Calculated properties

SiCl₄ at the α-quartz SiO₂(0001) surface, F density 9.7 per nm², coverage 0.70 × 10¹⁴ cm⁻², molecular state by r2SCAN+rVV10 -> slab deformation energy 0.01 eV, adsorbate preparation energy 0.00 eV, interaction energy between the deformed adsorbate and the deformed surface -0.31 eV, nonlocal vdW term of the adsorption energy -0.24 eV, zero-point vibrational energy difference upon adsorption 0.01 eV, maximum adsorbate vibrational wavenumber (harmonic approximation) 614 cm-1
an O vacancy in amorphous InGaZnO4 of low density (5.24 g/cm³), 168-atom sample no. 7 by HISS + transition-state theory with r2SCAN prefactors (remark: a learned potential made the glass; not checked against measurements; corrected for the glass's own relaxation; a lower path may be missing) -> lg(D / cm² s⁻¹) at 100 °C, Fermi level at E_C, with trapping at charge 0 -30.5, lg(D / cm² s⁻¹) at 200 °C, Fermi level at E_C, with trapping at charge 0 -24.3, lg(D / cm² s⁻¹) at 300 °C, Fermi level at E_C, with trapping at charge 0 -20.2, lg(D / cm² s⁻¹) at 400 °C, Fermi level at E_C, with trapping at charge 0 -17.3